cesium rhenium oxide Cs4Re2O9 in P4/n, No. 85 | r²SCAN0, of the electrons alone, at long wavelengths | birefringence magnitude: 0.038 | refraction index: 1.490